- amorphous InGaZnO4, In atom (neighbours O at 2.10, 2.10, 2.12, 2.22 and 2.33 Å; nearest metal Zn at 2.95 Å; 2.51 Å from the defect) at an O vacancy (charge +1; the missing O was bonded to 1 In and 3 Ga; nearest metals Ga at 2.0 Å, Ga at 2.3 Å, Ga at 2.4 Å, In at 2.5 Å and Ga at 3.7 Å): HSE06 on r2SCAN geometries (remark: not checked against measurements; a learned potential made the glass; it may ionize in a larger cell; this method's Ga and In couplings were 30 to 70% too small in two measured radicals; the isotropic part lacks core polarization; this form is never the stable one in HSE06) ¹¹⁵In isotropic hyperfine coupling constant 121 MHz, smallest-magnitude principal value of the ¹¹⁵In hyperfine tensor 117 MHz, ¹¹⁵In A-tensor principal value (middle by absolute value) 118 MHz, largest-magnitude principal value of the ¹¹⁵In hyperfine tensor 129 MHz